When an isolated slab with 4 metal-atom layers built from bulk ferroelectric Pca21 Hf0.5Zr0.5O2 in the (011) orientation (polar axis c, Hf and Zr in alternate planes, 1×2 cell, with 1 × (O²⁻ added on the positive face and O²⁻ taken off on the negative face) per 75 Å² cell, faces named by its polarization as cut) is calculated with r2SCAN+rVV10 (remark: not checked against measurements; the film left that phase as it relaxed, and what it became depends on the search), the spacing between cation layers 1 and 2 (counted from the polarization's positive face) is 1.017 Å, the spacing between cation layers 2 and 3 (counted from the polarization's positive face) is 2.477 Å and the spacing between cation layers 3 and 4 (counted from the polarization's positive face) is 1.333 Å.
We ran r2SCAN+rVV10 on a (11-20)-cut slab of B4 (wurtzite, P63mc) GaN with 10 cationic layers and vacuum on both sides (with 4 H2O taken up on each face per 29 Å² cell) (remark: not checked against measurements) and found that its spacing between cation layers 1 and 2 (counted from the surface, mean of both faces) is 2.346 Å, its spacing between cation layers 2 and 3 (counted from the surface, mean of both faces) is 1.591 Å, its spacing between cation layers 3 and 4 (counted from the surface, mean of both faces) is 1.593 Å, its spacing between cation layers 4 and 5 (counted from the surface, mean of both faces) is 1.588 Å and its spacing between cation layers 5 and 6 (counted from the surface, mean of both faces) is 1.593 Å.
We ran r2SCAN+rVV10 on a free-standing (111) slab of cubic (Fm-3m) ZrO2 with 5 cation layers (with 2 H2O taken up on each face per 45 Å² cell) (remark: not checked against measurements; the film left that phase as it relaxed, and what it became depends on the search; sensitive to the arrangement of H) and found that its spacing between cation layers 1 and 2 (counted from the face with the higher vacuum level) is 3.103 Å, its spacing between cation layers 2 and 3 (counted from the face with the higher vacuum level) is 3.033 Å, its spacing between cation layers 3 and 4 (counted from the face with the higher vacuum level) is 3.016 Å and its spacing between cation layers 4 and 5 (counted from the face with the higher vacuum level) is 3.034 Å.
We ran r2SCAN+rVV10 on an isolated slab with 5 metal-atom layers built from bulk ferroelectric Pca21 HfO2 in the (111) orientation (polar axis c, with 3 H2O taken up on each face per 45 Å² cell) (remark: not checked against measurements) and found that its spacing between cation layers 1 and 2 (counted from the polarization's positive face) is 2.978 Å, its spacing between cation layers 2 and 3 (counted from the polarization's positive face) is 2.964 Å, its spacing between cation layers 3 and 4 (counted from the polarization's positive face) is 2.959 Å and its spacing between cation layers 4 and 5 (counted from the polarization's positive face) is 2.951 Å.
We ran r2SCAN+rVV10 on a free-standing rutile (P42/mnm) TiO2(101) slab with 10 cation layers (bare) (remark: not checked against measurements) and found that its spacing between cation layers 1 and 2 (counted from the surface, mean of both faces) is 2.352 Å, its spacing between cation layers 2 and 3 (counted from the surface, mean of both faces) is 2.556 Å, its spacing between cation layers 3 and 4 (counted from the surface, mean of both faces) is 2.440 Å, its spacing between cation layers 4 and 5 (counted from the surface, mean of both faces) is 2.510 Å and its spacing between cation layers 5 and 6 (counted from the surface, mean of both faces) is 2.456 Å.
We ran r2SCAN+rVV10 on a freestanding (100)-oriented film of SnO2 in the α-PbO2 structure (Pbcn, 4 cation layers thick) (indexed on a 4.7 × 5.7 × 5.2 Å cell, bare) (remark: not checked against measurements) and found that its spacing between cation layers 1 and 2 (counted from the surface, mean of both faces) is 2.342 Å and its spacing between cation layers 2 and 3 (counted from the surface, mean of both faces) is 2.349 Å.
When a freestanding (-201)-oriented film of θ-phase Al2O3 (C2/m, 2 cation layers thick) (indexed on a 11.8 × 2.9 × 5.6 Å cell, bare) is calculated with r2SCAN+rVV10 (remark: not checked against measurements; the film left that phase as it relaxed, and what it became depends on the search), the spacing between cation layers 1 and 2 (counted from the face with the higher vacuum level) is 1.446 Å.
We ran r2SCAN+rVV10 on an unsupported (110) thin film of fluorite-structured CeO2 (Fm-3m) with 5 cation layers (bare) (remark: not checked against measurements) and found that its spacing between cation layers 1 and 2 (counted from the surface, mean of both faces) is 1.688 Å and its spacing between cation layers 2 and 3 (counted from the surface, mean of both faces) is 1.996 Å.
We ran r2SCAN+rVV10 on a free-standing (110) film of 4 cation layers cut from rutile (P42/mnm) GeO2 (2×1 cell, with 4 H2O taken up on each face per 36 Å² cell) (remark: not checked against measurements) and found that its spacing between cation layers 1 and 2 (counted from the surface, mean of both faces) is 3.117 Å and its spacing between cation layers 2 and 3 (counted from the surface, mean of both faces) is 3.114 Å.
When a free-standing rock-salt (Fm-3m) MgO(100) slab with 8 cation layers (2×2 cell, with 2 NH3 taken up on each face per 35 Å² cell) is calculated with r2SCAN+rVV10 (remark: not checked against measurements), the spacing between cation layers 1 and 2 (counted from the surface, mean of both faces) is 2.080 Å, the spacing between cation layers 2 and 3 (counted from the surface, mean of both faces) is 2.099 Å, the spacing between cation layers 3 and 4 (counted from the surface, mean of both faces) is 2.093 Å and the spacing between cation layers 4 and 5 (counted from the surface, mean of both faces) is 2.096 Å.
We ran r2SCAN+rVV10 on a free-standing (01-11) film of 6 cation layers cut from hexagonal (P-3m1) La2O3 (indexed on a 3.9 × 3.9 × 6.1 Å cell, in-plane lattice relaxed, with areas as cut, bare) (remark: not checked against measurements) and found that its spacing between cation layers 1 and 2 (counted from the surface, mean of both faces) is 2.974 Å, its spacing between cation layers 2 and 3 (counted from the surface, mean of both faces) is 3.067 Å and its spacing between cation layers 3 and 4 (counted from the surface, mean of both faces) is 3.012 Å.
When a (0001)-cut slab of B4 (wurtzite, P63mc) ZnO with 6 cationic layers and vacuum on both sides (2×2 cell, with 2 × (Cl⁻ added on the positive face and H⁺ added on the negative face) per 36 Å² cell) is calculated with r2SCAN+rVV10 (remark: not checked against measurements), the spacing between cation layers 1 and 2 (counted from the polarization's positive face) is 2.630 Å, the spacing between cation layers 2 and 3 (counted from the polarization's positive face) is 2.605 Å, the spacing between cation layers 3 and 4 (counted from the polarization's positive face) is 2.609 Å, the spacing between cation layers 4 and 5 (counted from the polarization's positive face) is 2.609 Å and the spacing between cation layers 5 and 6 (counted from the polarization's positive face) is 2.614 Å.